compound & space group & method & result \\
\hline
Ba3LaInW2O12 & R3m & DFT (r2SCAN) & number of 2p electrons per oxygen atom in filled states 5.0; occupied O 2p band center relative to the valence band maximum -1.96 eV \\
triclinic platinum pyrophosphate (PtP$_2$O$_7$) & P$\bar{1}$ & hybrid DFT (HSE06) & calculated smallest valence-to-conduction band separation at the same k-point 3.44 eV; calculated SOC-corrected band gap 3.42 eV; calculated lowest direct energy gap with spin–orbit effects 3.52 eV \\
monoclinic VSbO$_2$ & C2/m & r2SCAN+U & number of 2p electrons per oxygen atom in filled states 5.0; barycentre of the filled part of the O 2p band referenced to the Fermi energy -5.20 eV \\
monoclinic intermetallic In$_5$Sn & C2/m & DFT (r2SCAN) & hyperbolic spectral bandwidth Δ(ħω) 0.00 eV; mean ε2 over 800–2500 nm (interband only, no Drude term) 34 \\